compound	functional	remark	log10 of the forward rate coefficient in s⁻¹ at 200 °C	log10 of the forward rate coefficient in s⁻¹ at 300 °C	log10 of the forward rate coefficient in s⁻¹ at 400 °C	log10 of the reverse reaction rate per site in s⁻¹ at unit coverages and 300 °C
the reaction CH3C(CH2)(CH3)N* → CH3C(CH3)N* + CH2* on Mo(321)	harmonic transition-state theory on rev-vdW-DF2	this method missed its lab check on barriers	5.2	6.7	7.7	6.4